{"compound": "amorphous SiO2 with 4.1 OH per nm²", "system": "reaction OH* + PhCOOH → C7H5O2* + H2O (PhCOOH = benzoic acid), 1.45 nm² cell, gas at 10 Pa", "method": "transition-state theory on HSE06-D3(BJ)//r2SCAN+rVV10", "remark": "not checked against measurements; one patch of a glass that a learned potential made; the slab has a lower form; with estimated vibrations", "−kB d ln k_des/d(1/T) of the gaseous product at 250 °C [eV]": 0.56, "common logarithm of k_des in s⁻¹ for the volatile product at 250 °C": 10.0}
{"compound": "amorphous Al2O3 with 7.2 OH per nm²", "system": "reaction C8H17S* + H* → OctSH at a full inhibitor layer of 1-octanethiol (bound by OctSH + OH* → C8H17S* + H2O; 4.5 per nm²), 1.11 nm² cell", "method": "transition-state theory on r2SCAN+rVV10", "remark": "this method missed its lab check on layers' densities and losses; one patch of a glass that a learned potential made; the slab has a lower form", "−kB d ln k_des/d(1/T) of the gaseous product at 250 °C [eV]": 0.95, "log10(ν_des / s⁻¹) of the gaseous product at 250 °C": 20.5, "common logarithm of k_des in s⁻¹ for the volatile product at 250 °C": 11.3}
{"compound": "amorphous Si₃N₄ with 4.3×10¹⁴ cm⁻² NH₂ and 4.3×10¹⁴ cm⁻² NH", "system": "reaction C7H5O2* + H* → PhCOOH at a full inhibitor layer of benzoic acid (bound by PhCOOH + NH2* → C7H5O2* + NH3; 4.3 per nm²), 1.16 nm² cell", "method": "transition-state theory on ωB97M-V//r2SCAN+rVV10", "remark": "r2SCAN+rVV10 missed its lab check on layers' densities and losses; its edge-sharing tetrahedra may be unusually reactive; one patch of a glass that a learned potential made; other bonds change too; the slab has a lower form", "−kB d ln k_des/d(1/T) of the gaseous product at 250 °C [eV]": 1.14, "common logarithm of k_des in s⁻¹ for the volatile product at 250 °C": 7.0}
{"compound": "amorphous HfO2 with 6.7 OH per nm²", "system": "reaction OH* + aniline → NHPh* + H2O, 1.19 nm² cell, gas at 10 Pa", "method": "transition-state theory on optB88-vdW//r2SCAN+rVV10", "remark": "not checked against measurements; one patch of a glass that a learned potential made", "−kB d ln k_des/d(1/T) of the gaseous product at 250 °C [eV]": 0.58, "common logarithm of k_des in s⁻¹ for the volatile product at 250 °C": 10.7}